{"compound": "RuAl", "space_group": "Pm-3m", "system": "Ti_Al + O_i defect complex, CsCl type structure, 108-site supercell, 1.92 Å apart, sharing no host neighbours, O beside 1 Al", "method": "r²SCAN", "shortest O-Al distance [Å]": 1.77}
{"compound": "rutile SnO2", "space_group": "P42/mnm", "system": "substitutional fluorine on the oxygen site next to substitutional gallium on the tin site, charge +1, spin 1/2, about Cs symmetry, nucleus: Sn with 6 O at 2.05 to 2.10 Å, 4.71 Å from the atom with the most spin, mean of 2 alike", "method": "HSE", "remark": "the isotropic part lacks core polarization", "principal ¹¹⁹Sn hyperfine value (smallest in size) [MHz]": 17.4, "principal ¹¹⁹Sn hyperfine value (middle in size) [MHz]": 21.1, "principal ¹¹⁹Sn hyperfine value (largest in size) [MHz]": 21.2}
{"compound": "orthorhombic Sb2S3", "system": "substitutional strontium on the antimony site, on the 4c site with 6 S neighbours at a mean 2.84 Å, with the pure elements as reservoirs", "method": "HSE", "remark": "not checked against measurements", "formation energy with Fermi level in mid gap [eV]": -4.01, "most stable charge with Fermi level in mid gap [e]": -1, "formation energy with Fermi level at valence band top (charge +1) [eV]": -4.10, "formation energy with Fermi level at valence band top (charge -1) [eV]": -3.09}
{"compound": "hexagonal GeO2", "system": "substitutional aluminum on the germanium site next to substitutional aluminum on the germanium site, charge -1, spin 1/2, about C1 symmetry, nucleus: O with 1 Ge at 1.70 Å and 1 Al at 1.72 Å, 2.88 Å from the atom with the most spin", "method": "HSE", "principal ¹⁷O hyperfine value (smallest in size) [MHz]": 4.59, "principal ¹⁷O hyperfine value (middle in size) [MHz]": 4.73, "principal ¹⁷O hyperfine value (largest in size) [MHz]": -10.7, "core-polarization part of the isotropic ¹⁷O hyperfine coupling [MHz]": 4.18}
{"compound": "quartz (SiO2)", "space_group": "P3221", "system": "substitutional carbon on the oxygen site next to substitutional fluorine on the oxygen site, net spin 1 μB at charge +2 and 0 μB at charge +1, in a metastable form at charge +1", "method": "r²SCAN", "remark": "one charge is never the lowest (negative U); a lower electronic state was found; the pair isn't bound at some charges; such values missed their lab check", "relaxation energy (charge +2, from the geometry of charge +1) [eV]": 2.08, "relaxation energy (charge +1, from the geometry of charge +2) [eV]": 2.36}
{"compound": "monoclinic HfO2", "system": "substitutional titanium on the hafnium site next to substitutional zirconium on the hafnium site, charge +1, spin 1/2, about C1 symmetry, nucleus: O with 1 Ti at 1.88 Å and 2 Hf at 2.16 to 2.21 Å, 2.59 Å from the atom with the most spin", "method": "HSE", "net p spin on the atom (in its PAW sphere) [electrons]": 0.080}
{"compound": "Cd–Te oxidation by Br2(aq) in CdTe modeled as the Cd(OH)(H2O)2-TeH cluster", "system": "3 further explicit waters, etchant at 1 mol/L, multistep oxidation", "method": "r2SCAN-D4/SMD//B3LYP-D4", "remark": "this method missed its lab check; rough, as its top isn't a saddle; the metal has fewer neighbors than in many solids, so may react far more easily than its film; the metal may hold too few waters; ωB97M-V's barriers on metals are below measured ones", "Gibbs energy barrier at 25 °C (largest rise from the reactants or any minimum reached first) [kJ/mol]": 15.8, "log10 of the Eyring rate per bond in s⁻¹ (25 °C, 1 mol/L of etchant)": 10.0}
{"compound": "Ru(0001) with a (2×2) O adlayer at quarter-monolayer coverage in hcp hollows", "system": "band of the Ru-F stretch of F bonded to Ru and W (mixed with the skeletal bend at W bonded to five F and O; 2 modes per cell) at the reacting site after the step WF6 → WF5* + F*, 1.0 nm² cell", "method": "r2SCAN+rVV10", "remark": "such values missed their lab check in r2SCAN+rVV10; the product may have lower forms", "harmonic wavenumber (intensity-weighted mean) [cm-1]": 326}
{"compound": "clean Si(001)-2×1, with its top two layers of Ge", "system": "band of the Ge-H stretch of GeH bonded to three Ge (one mode per cell) at the reacting site after the step AsH3(g) → AsH2* + H* (at the two atoms of one dimer (bare Ge and bare Ge)), 2.4 nm² cell", "method": "r2SCAN+rVV10", "remark": "the product may have lower forms", "harmonic wavenumber [cm-1]": 2071, "anharmonic wavenumber (Morse estimate) [cm-1]": 1990, "harmonic wavenumber with D in place of H [cm-1]": 1475}
{"compound": "a-In-Sn-Zn-O (In:Sn:Zn = 1:1:1) containing an H_i defect", "system": "150-atom sample no. 4", "method": "DD-PBE0 + transition-state theory with r2SCAN prefactors", "remark": "a learned potential made the glass; the activation energy is too high, to judge by measurements on In-Ga-Zn oxides", "activation energy of the defect's diffusivity (charge +1, 100 to 400 °C) [eV]": 1.32, "log10 of the diffusivity's Arrhenius prefactor in cm²/s (charge +1, 100 to 400 °C)": -1.1}
{"compound": "parallel-plate capacitor of wurtzite-type Al0.67Sc0.33N(0001) with both Pt(111) plates grounded", "system": "8 cation planes thick, ordered alloy with zigzag chains of the rarer cation, fcc Pt strained to fit the film, abrupt single-domain model, with Hf in place of all the outermost cations at its top interface", "method": "PBEsol with a finer k-mesh on r2SCAN+rVV10 geometries", "remark": "not checked against measurements", "energy difference between the polarities (polarized up minus down) [J/m²]": -0.84}
{"compound": "wurtzite ZnO", "space_group": "P63mc", "system": "As on Zn's site, net spin 0 μB at charge +3 and 1 μB at charge +2", "method": "HISS + one-dimensional multiphonon theory with HSE06 coupling", "remark": "one charge is never the lowest (negative U); from an extrapolated curve; such values missed their lab check badly, and real capture can be far faster", "direct multiphonon capture cross-section at 300 K (electron capture at charge +3) [cm²]": 4.8e-14}
{"compound": "the aqueous cleavage of the Ge-Si bond of GeH(OH)2-SiH3 (a cluster model of SiGe) by F⁻ with NH4⁺", "system": "3 further explicit waters, etchant at 1 mol/L, its parts already together, associative path", "method": "PBE0-D3(BJ)/SMD//B3LYP-D4", "remark": "this method missed its lab check", "Gibbs energy of the reactant complex relative to the separated reactants (25 °C) [kJ/mol]": 11.2, "Gibbs energy of the first transition state relative to the separated reactants (Ge-F forms, 25 °C) [kJ/mol]": 40.0, "Gibbs energy of the first intermediate relative to the separated reactants (adduct, 25 °C) [kJ/mol]": 29.6, "Gibbs energy of the second transition state relative to the separated reactants (Ge-Si breaks, 25 °C) [kJ/mol]": 135.1, "Gibbs energy of the second intermediate relative to the separated reactants (with the bond broken and a new group on the center, 25 °C) [kJ/mol]": 120.0, "Gibbs energy of the third transition state relative to the separated reactants (H transfer, 25 °C) [kJ/mol]": 122.5}
{"compound": "CH2/CoSi2(110) with mixed Co/Si termination", "method": "RPBE//rev-vdW-DF2", "remark": "the same calculation in rev-vdW-DF2 missed its lab check", "formation energy (against CH4(g) and H2(g)) [eV]": 0.77}
{"compound": "first intermediate in silicon nitride etching by aqueous H3PO4, modeled as Si-N cleavage in the SiF3-NH2 cluster", "system": "3 further explicit waters, etchant at 1 mol/L, associative path; at this point: adduct", "method": "ωB97M-V/SMD//B3LYP-D4", "Si-O Wiberg bond order (new bond)": 0.45}
{"compound": "Hf0.5Zr0.5O2:Er (Pca2₁, 6.25% cation-site substitution, 1.56% of O sites vacant for charge balance)", "system": "(001) film at +2% biaxial strain, one quasi-random Hf15Zr15Er2O63 cell, uniform polarization reversal through the tetragonal structure", "method": "r²SCAN", "remark": "not checked against measurements; the tetragonal structure is no minimum here, so the path may pass by others", "energy of the reversed state relative to the start, with the dopants left in place [meV per formula unit]": 12.8, "spontaneous polarization (half the charge switched along c) [μC/cm²]": 39.5}
{"compound": "a Si vacancy near the interface of nitrided SiO2 on the polar faces of 4H-SiC", "system": "3.2 Å into the 4H-SiC from interface 1, the Si face, (0001), of 4H-SiC against nitrided SiO2, at a site bonded to 4 C", "method": "HSE", "remark": "one site in one model; the defect moves or rebonds away from this site; a broken-symmetry spin state; this method missed its lab check", "effective correlation energy U (charge -1) [eV]": -0.11}
{"compound": "rock salt AlN with Be on 4.17% of the cation sites and Ge on 4.17% of the cation sites", "system": "stress-free, one quasi-random Al44Be2Ge2N48 cell", "method": "r2SCAN+rVV10", "remark": "this method missed its lab check", "energy relative to the wurtzite phase [meV per formula unit]": 359.0}
{"compound": "the reaction CHCCCHO* → CHCCCO* + H* on Ir(100)", "method": "RPBE//rev-vdW-DF2", "activation barrier from the adsorbed reactant [eV]": 0.38}
{"compound": "SiH3SiH2 adsorbed on N(CH3)2-precovered Mo(321) with 3.6 N(CH3)2 per nm²", "system": "1.11 nm² cell", "method": "rev-vdW-DF2", "remark": "an adsorbed state may be short-lived", "net Bader charge on the adsorbate [e]": -0.61, "work function change on adsorption [eV]": 0.26, "highest harmonic wavenumber of the adsorbate [cm-1]": 2126}
{"compound": "ordered Hf0.5Zr0.5O2", "space_group": "Cmmm", "system": "substitutional silicon on the oxygen site, on the 4g site with 1 Hf + 2 Zr neighbours at a mean 2.10 Å", "method": "r2SCAN with HSE06 band edges", "remark": "a charge may not be stable; the host's gap may be too narrow", "transition level above valence band (-3/-4) [eV]": 4.73, "transition level below conduction band (-3/-4) [eV]": 0.57}
{"compound": "adsorbed CoCl on CoSi(100) (mixed Co/Si termination, H precoverage 15.4 nm⁻²)", "system": "1.17 nm² cell", "method": "rev-vdW-DF2", "remark": "this method missed its lab check on clean surfaces; the program warned about an electronic state", "formation energy (against Co(s), HCl(g) and H2(g)) [eV]": -0.53, "change in adsorption energy from the clean surface (positive if weaker) [eV]": 0.30}
{"compound": "water-induced splitting of the Si–N linkage of Si(NH2)2(OH)-NHSiH3 (a molecular model of silicon nitride) in aqueous media", "system": "6 further explicit waters, in pure water, associative path", "method": "ωB97M-V/SMD//B3LYP-D4", "remark": "this method missed its lab check; the change with temperature is unreliable; ωB97M-V's Si-N barriers are far below those from measured etch rates", "Gibbs energy barrier at 80 °C (largest rise from the reactants or any minimum reached first) [kJ/mol]": 62.3, "log10 of the Eyring rate per bond in s⁻¹ (80 °C, in pure water)": 3.6, "Gibbs energy barrier at 160 °C (largest rise from the reactants or any minimum reached first) [kJ/mol]": 79.7, "log10 of the Eyring rate per bond in s⁻¹ (160 °C, in pure water)": 3.3}
{"compound": "clean (101) face of TiO2 in the anatase structure", "system": "Cl atom (bonded to Hf, and to Ti of the surface; one of 3 alike) of intact adsorbed HfCl4, coverage 0.86 per nm²", "method": "r2SCAN+rVV10", "bond length Cl-Hf [Å]": 2.56, "bond length Cl-Ti (to the surface) [Å]": 2.48, "height above the adsorbate-free surface's top heavy atom [Å]": 1.6}
{"compound": "SiH3 adsorbed on Si-terminated RhSi(011) (MnP type, axes b < a < c) carrying 8.8 preadsorbed Cl per nm²", "system": "1.58 nm² cell", "method": "r2SCAN+rVV10//rev-vdW-DF2", "remark": "the same calculation in rev-vdW-DF2 missed its lab check on clean surfaces; an adsorbed state may be short-lived", "change in adsorption energy from the clean surface (positive if weaker) [eV]": 0.25}
{"compound": "reaction Ti(N(CH3)2)2Cl2* + SiCl3* → Ti(N(CH3)2)2Cl* + SiCl4* on Si-terminated C49-TiSi2(021) (axes a < c < b)", "method": "rev-vdW-DF2", "remark": "further bonds break past the saddle", "Ti-Cl distance in the transition state (breaking bond) [Å]": 3.20, "Cl-Si distance in the transition state (forming bond) [Å]": 2.33, "magnitude of the transition state's imaginary frequency (rigid slab) [cm-1]": 41, "net Bader charge on the adsorbate in the transition state [e]": -1.00, "zero-point correction to the forward barrier [eV]": -0.04}
{"compound": "amorphous InGaZnO_x (In/Ga/Zn molar ratio 3/1/2)", "system": "In atom (bonded to 5 O; 2.69 Å from the defect) at an O vacancy holding one H (charge +1; as H on metal; the missing O was bonded to 3 In and 1 Ga; nearest metals Ga at 1.9 Å, In at 2.2 Å, In at 2.3 Å, In at 2.7 Å and Zn at 3.0 Å)", "method": "r²SCAN", "remark": "not checked against measurements; a learned potential made the glass; without the cell's charged background, about 0.2 eV higher per unit of positive charge; with the core hole its sign may differ", "initial-state In 1s binding-energy shift (relative to its element's mean in the defect-free film) [eV]": 0.27, "initial-state In 1s binding-energy shift (relative to the same atom without the defect) [eV]": -0.06}
{"compound": "otherwise H-covered Ge(001)-2×1", "system": "reaction SiH2CH3* + H* → SiH2* + CH4(g) (elimination from an adsorbed fragment; the group's CH3 leaves with the other site's H) at the two atoms of one dimer (Ge-SiH2CH3 and Ge-H), 2.56 nm² cell", "method": "r2SCAN+rVV10", "remark": "not checked against measurements", "reaction energy (to the separated products, at the best site found) [eV]": 0.96}
{"compound": "4H-SiC", "system": "substitutional titanium on the silicon site next to a carbon vacancy, in its lowest form at each charge", "method": "DD-r2SCAN", "remark": "not checked against measurements", "transition level above valence band (+2/+1) [eV]": 0.95, "pressure coefficient of the transition level's height above the valence band (+2/+1) [meV/GPa]": -4, "pressure coefficient of the transition level's depth below the conduction band (+2/+1) [meV/GPa]": 7}
{"compound": "an O vacancy in amorphous In-Ga-Zn oxide (In:Ga:Zn = 3:2:1)", "system": "174-atom sample no. 6", "method": "HSE06 (relaxed in HSE06)", "remark": "a learned potential made the glass; not checked against measurements; corrected for the glass's own relaxation", "long-range migration barrier from the deepest site (charge +2) [eV]": 1.73}
{"compound": "(100) surface of TiN, initially bare, where 2.8 N per nm² are each replaced by 3 F", "system": "recoil ejection of TiF4 from the surface, kick along the outward normal to the group TiF4 as a whole with ligands that it shared with its neighbours, which has 1 Ti-N and 4 F-Ti bonds to the surface and whose Ti lies 0.20 Å below the highest atom, 0.71 nm² cell at 0 K, one trajectory after a recoil of 9.062 eV", "method": "r2SCAN molecular dynamics", "largest displacement in the slab (as the TiF4 comes clear) [Å]": 0.33}
{"compound": "hexagonal BN", "system": "substitutional oxygen on the nitrogen site next to substitutional silicon on the boron site, at the measured lattice, charge -1, spin 1/2, about C1 symmetry, nucleus: B with 3 N at 1.43 to 1.46 Å, 2.69 Å from the atom with the most spin", "method": "HSE", "remark": "this charge is never the stable one; in a test radical the isotropic part was over 25% off the all-electron value", "isotropic ¹¹B hyperfine coupling a [MHz]": 12.1, "axial ¹¹B hyperfine coupling b (A∥ = a + 2b) [MHz]": 0.95}